Simulation summary

r²SCAN run on MgHf3N4 (Pm-3m) finished: contrast of the reflectance between polarisations at 633 nm = 0 points, mean ε2 of the transitions between bands from 800 to 2500 nm = 0.4, mean absorption of a small sphere in water from 700 to 1350 nm = 4.8 μm² per μm³, mean absorption of a small sphere in water from 400 to 700 nm = 48.2 μm² per μm³